1. alpha-aluminium oxide in R-3c, Se_{O}, spin-polarized, total moment 0 μB at charge state +2 and 1 μB at charge state +1: HISS (remark: one charge is never the lowest (negative U); a lower electronic state was found; such values missed their lab check) energy released on relaxing charge state +2 from the equilibrium geometry of charge state +1 to its own 2.58 eV, energy released on relaxing charge state +1 from the equilibrium geometry of charge state +2 to its own 2.92 eV
2. InGaZnO4 in P2/m, Al on Zn's site next to a vacancy of O, with its cations ordered, on the O site with 3 In + 1 Zn neighbours at a mean 2.12 Å, net spin 0 μB at charge +3 and 1 μB at charge +2: DFT-r2SCAN (remark: one charge is never the lowest (negative U); the pair isn't bound at some charges; from an extrapolated curve; such values missed their lab check) energy released on relaxing charge state +2 from the equilibrium geometry of charge state +3 to its own 0.66 eV, Huang–Rhys factor S for relaxation in charge state +2 from the geometry of charge state +3 26
3. monoclinic hafnium dioxide in P21/c, Sr_{Hf}, spin-polarized, total moment 1 μB at charge state -1 and 0 μB at charge state -2: DFT-HSE06 (remark: one charge is never the lowest (negative U); from an extrapolated curve; such values missed their lab check) energy released on relaxing charge state -1 from the equilibrium geometry of charge state -2 to its own 1.27 eV, Huang–Rhys factor S for relaxation in charge state -1 from the geometry of charge state -2 39
4. diamond (carbon), Al_{C}, spin-polarized, total moment 2 μB at charge state +1 and 1 μB at charge state 0: DFT-HSE06 (remark: from an extrapolated curve; such values missed their lab check) energy released on relaxing charge state 0 from the equilibrium geometry of charge state +1 to its own 0.22 eV, Huang–Rhys factor S for relaxation in charge state 0 from the geometry of charge state +1 2.0
5. beta-trisilicon tetranitride, Fe_{i}, spin-polarized, total moment 3 μB at charge state +1 and 2 μB at charge state 0: DFT-HSE06 (remark: such values missed their lab check) energy released on relaxing charge state +1 from the equilibrium geometry of charge state 0 to its own 0.54 eV, Huang–Rhys factor S for relaxation in charge state +1 from the geometry of charge state 0 6.1, accepting-mode phonon energy ħΩ for charge state +1, along the +1/0 configuration coordinate 74 meV, energy released on relaxing charge state 0 from the equilibrium geometry of charge state +1 to its own 0.51 eV, Huang–Rhys factor S for relaxation in charge state 0 from the geometry of charge state +1 5.9, accepting-mode phonon energy ħΩ for charge state 0, along the +1/0 configuration coordinate 71 meV
6. hexagonal cadmium(II) selenide, Ni_{i}: DD-RSH-CAM (remark: a lower state may be missing; unreliable, as a larger cell changes the relaxation energy greatly; this method missed its lab check on levels) relaxation energy for hole capture in charge state +1 0.83 eV
7. α-quartz SiO2 in P3221, P on O's site, net spin 1 μB at charge +2 and 2 μB at charge +1, in a metastable form at charge +1: DFT-r2SCAN (remark: it has rearranged away from the named sites; a lower electronic state was found; such values missed their lab check) energy released on relaxing charge state +2 from the equilibrium geometry of charge state +1 to its own 1.58 eV, energy released on relaxing charge state +1 from the equilibrium geometry of charge state +2 to its own 3.17 eV
8. alpha-germanium, (H_{i}–C_{Ge}) defect complex, spin-polarized, total moment 1 μB at charge state 0 and 0 μB at charge state -1, not the lowest-energy structure but a metastable one at charge state -1: DD-r²SCAN (remark: such values missed their lab check) energy released on relaxing charge state 0 from the equilibrium geometry of charge state -1 to its own 0.25 eV, Huang–Rhys factor S for relaxation in charge state 0 from the geometry of charge state -1 19, accepting-mode phonon energy ħΩ for charge state 0, along the 0/-1 configuration coordinate 13 meV, energy released on relaxing charge state -1 from the equilibrium geometry of charge state 0 to its own 0.18 eV, Huang–Rhys factor S for relaxation in charge state -1 from the geometry of charge state 0 14, accepting-mode phonon energy ħΩ for charge state -1, along the 0/-1 configuration coordinate 13 meV
9. 4H-SiC in P63mc, Tc on Si's site, on the hexagonal site of Si, net spin 1 μB at charge 0 and 0 μB at charge -1: DD-r²SCAN (remark: such values missed their lab check) energy released on relaxing charge state 0 from the equilibrium geometry of charge state -1 to its own 0.24 eV, Huang–Rhys factor S for relaxation in charge state 0 from the geometry of charge state -1 3.4, accepting-mode phonon energy ħΩ for charge state 0, along the 0/-1 configuration coordinate 58 meV, energy released on relaxing charge state -1 from the equilibrium geometry of charge state 0 to its own 0.24 eV, Huang–Rhys factor S for relaxation in charge state -1 from the geometry of charge state 0 3.3, accepting-mode phonon energy ħΩ for charge state -1, along the 0/-1 configuration coordinate 58 meV
10. diamond cubic elemental silicon, (V_{Si}–N_{Si}) defect complex, spin-polarized, total moment 1 μB at charge state 0 and 0 μB at charge state -1: DFT-HSE06 (remark: the spin is unsure; such values missed their lab check) energy released on relaxing charge state 0 from the equilibrium geometry of charge state -1 to its own 0.28 eV, Huang–Rhys factor S for relaxation in charge state 0 from the geometry of charge state -1 17, accepting-mode phonon energy ħΩ for charge state 0, along the 0/-1 configuration coordinate 16 meV, energy released on relaxing charge state -1 from the equilibrium geometry of charge state 0 to its own 0.26 eV, Huang–Rhys factor S for relaxation in charge state -1 from the geometry of charge state 0 16, accepting-mode phonon energy ħΩ for charge state -1, along the 0/-1 configuration coordinate 16 meV
11. w-aluminium nitride, (V_{Al}–Be_{Al}) defect complex, spin-polarized, total moment 0 μB at charge state -2 and 1 μB at charge state -3: HISS (remark: the spin is unsure; may be a broken-symmetry spin state; the pair isn't bound at some charges; such values missed their lab check) energy released on relaxing charge state -2 from the equilibrium geometry of charge state -3 to its own 0.89 eV, Huang–Rhys factor S for relaxation in charge state -2 from the geometry of charge state -3 14, accepting-mode phonon energy ħΩ for charge state -2, along the -2/-3 configuration coordinate 58 meV, energy released on relaxing charge state -3 from the equilibrium geometry of charge state -2 to its own 0.92 eV, Huang–Rhys factor S for relaxation in charge state -3 from the geometry of charge state -2 14, accepting-mode phonon energy ħΩ for charge state -3, along the -2/-3 configuration coordinate 61 meV
12. zincite (zinc monoxide), Pd_{Zn}, spin-polarized, total moment 3 μB at charge state +1 and 2 μB at charge state 0: DFT-HSE06 (remark: such values missed their lab check) energy released on relaxing charge state +1 from the equilibrium geometry of charge state 0 to its own 0.76 eV, Huang–Rhys factor S for relaxation in charge state +1 from the geometry of charge state 0 26, accepting-mode phonon energy ħΩ for charge state +1, along the +1/0 configuration coordinate 25 meV, energy released on relaxing charge state 0 from the equilibrium geometry of charge state +1 to its own 0.82 eV, Huang–Rhys factor S for relaxation in charge state 0 from the geometry of charge state +1 27, accepting-mode phonon energy ħΩ for charge state 0, along the +1/0 configuration coordinate 25 meV
13. wurtzite gallium mononitride in P63mc, Ga_{N}, spin-polarized, total moment 1 μB at charge state -1 and 0 μB at charge state -2: DFT-HSE06 (remark: such values missed their lab check) energy released on relaxing charge state -1 from the equilibrium geometry of charge state -2 to its own 0.52 eV, Huang–Rhys factor S for relaxation in charge state -1 from the geometry of charge state -2 14, accepting-mode phonon energy ħΩ for charge state -1, along the -1/-2 configuration coordinate 31 meV, energy released on relaxing charge state -2 from the equilibrium geometry of charge state -1 to its own 0.52 eV, Huang–Rhys factor S for relaxation in charge state -2 from the geometry of charge state -1 14, accepting-mode phonon energy ħΩ for charge state -2, along the -1/-2 configuration coordinate 31 meV
14. monoclinic ZrO2 in P21/c, Si on Zr's site, net spin 1 μB at charge -1 and 0 μB at charge -2: DFT-HSE06 (remark: such values missed their lab check) energy released on relaxing charge state -1 from the equilibrium geometry of charge state -2 to its own 1.19 eV, Huang–Rhys factor S for relaxation in charge state -1 from the geometry of charge state -2 21, accepting-mode phonon energy ħΩ for charge state -1, along the -1/-2 configuration coordinate 52 meV, energy released on relaxing charge state -2 from the equilibrium geometry of charge state -1 to its own 0.91 eV, Huang–Rhys factor S for relaxation in charge state -2 from the geometry of charge state -1 17, accepting-mode phonon energy ħΩ for charge state -2, along the -1/-2 configuration coordinate 46 meV
15. beta-gallia, Te_{O}, O site type: 3 × Ga at mean 1.91 Å, spin polarization 0 μB at q = +6 and 1 μB at q = +5, metastable minimum used for q = +6: DD-r²SCAN (remark: it has rearranged away from the named sites; the same atoms are lower as another defect; one charge is never the lowest (negative U); an unsure charge correction; such values missed their lab check) energy released on relaxing charge state +6 from the equilibrium geometry of charge state +5 to its own 2.06 eV, Huang–Rhys factor S for relaxation in charge state +6 from the geometry of charge state +5 44, accepting-mode phonon energy ħΩ for charge state +6, along the +6/+5 configuration coordinate 44 meV, energy released on relaxing charge state +5 from the equilibrium geometry of charge state +6 to its own 1.77 eV, Huang–Rhys factor S for relaxation in charge state +5 from the geometry of charge state +6 51, accepting-mode phonon energy ħΩ for charge state +5, along the +6/+5 configuration coordinate 31 meV
16. Si2N2O (disilicon dinitride oxide) in Cmc21, V_{O}, spin-polarized, total moment 0 μB at charge state 0 and 1 μB at charge state -1: DFT-HSE06 (remark: such values missed their lab check) energy released on relaxing charge state 0 from the equilibrium geometry of charge state -1 to its own 1.03 eV, Huang–Rhys factor S for relaxation in charge state 0 from the geometry of charge state -1 15, accepting-mode phonon energy ħΩ for charge state 0, along the 0/-1 configuration coordinate 59 meV, energy released on relaxing charge state -1 from the equilibrium geometry of charge state 0 to its own 0.95 eV, Huang–Rhys factor S for relaxation in charge state -1 from the geometry of charge state 0 14, accepting-mode phonon energy ħΩ for charge state -1, along the 0/-1 configuration coordinate 61 meV
17. ordered Hf0.5Zr0.5O2 in Pc, V_{Zr}, spin-polarized, total moment 1 μB at charge state -1 and 0 μB at charge state -2: DD-r²SCAN (remark: such values missed their lab check) energy released on relaxing charge state -1 from the equilibrium geometry of charge state -2 to its own 1.54 eV, Huang–Rhys factor S for relaxation in charge state -1 from the geometry of charge state -2 37, accepting-mode phonon energy ħΩ for charge state -1, along the -1/-2 configuration coordinate 37 meV, energy released on relaxing charge state -2 from the equilibrium geometry of charge state -1 to its own 1.64 eV, Huang–Rhys factor S for relaxation in charge state -2 from the geometry of charge state -1 37, accepting-mode phonon energy ħΩ for charge state -2, along the -1/-2 configuration coordinate 40 meV
18. zinc-blende Si0.5Ge0.5, Tc_{Si}, chemically ordered alloy, total spin moment of 2 μ_B in the +1 charge state and 1 μ_B in the 0 charge state: DD-r²SCAN (remark: such values missed their lab check) energy released on relaxing charge state +1 from the equilibrium geometry of charge state 0 to its own 0.06 eV, Huang–Rhys factor S for relaxation in charge state +1 from the geometry of charge state 0 2.7, accepting-mode phonon energy ħΩ for charge state +1, along the +1/0 configuration coordinate 24 meV, energy released on relaxing charge state 0 from the equilibrium geometry of charge state +1 to its own 0.07 eV, Huang–Rhys factor S for relaxation in charge state 0 from the geometry of charge state +1 2.7, accepting-mode phonon energy ħΩ for charge state 0, along the +1/0 configuration coordinate 25 meV
19. hexagonal lanthanum(III) oxide in P-3m1, H_{i}, spin-polarized, total moment 1 μB at charge state 0 and 0 μB at charge state -1, not the lowest-energy structure but a metastable one at charge state 0: DFT-HSE06 (remark: one charge is never the lowest (negative U); such values missed their lab check) energy released on relaxing charge state 0 from the equilibrium geometry of charge state -1 to its own 1.15 eV, Huang–Rhys factor S for relaxation in charge state 0 from the geometry of charge state -1 38, accepting-mode phonon energy ħΩ for charge state 0, along the 0/-1 configuration coordinate 25 meV, energy released on relaxing charge state -1 from the equilibrium geometry of charge state 0 to its own 1.28 eV, Huang–Rhys factor S for relaxation in charge state -1 from the geometry of charge state 0 41, accepting-mode phonon energy ħΩ for charge state -1, along the 0/-1 configuration coordinate 27 meV
20. bixbyite In2O3 in Ia-3, Bi on In's site, on the In site with 6 O neighbours at a mean 2.19 Å, net spin 0 μB at charge +2 and 1 μB at charge +1, in a metastable form at charge +2: DD-r²SCAN (remark: from an extrapolated curve; such values missed their lab check) energy released on relaxing charge state +1 from the equilibrium geometry of charge state +2 to its own 1.00 eV, Huang–Rhys factor S for relaxation in charge state +1 from the geometry of charge state +2 19
21. cubic gallium monophosphide, Ru_{Ga}, spin-polarized, total moment 2 μB at charge state -1 and 3 μB at charge state -2: HISS (remark: the spin is unsure; such values missed their lab check) energy released on relaxing charge state -1 from the equilibrium geometry of charge state -2 to its own 0.19 eV, Huang–Rhys factor S for relaxation in charge state -1 from the geometry of charge state -2 9.1, accepting-mode phonon energy ħΩ for charge state -1, along the -1/-2 configuration coordinate 20 meV, energy released on relaxing charge state -2 from the equilibrium geometry of charge state -1 to its own 0.19 eV, Huang–Rhys factor S for relaxation in charge state -2 from the geometry of charge state -1 8.9, accepting-mode phonon energy ħΩ for charge state -2, along the -1/-2 configuration coordinate 19 meV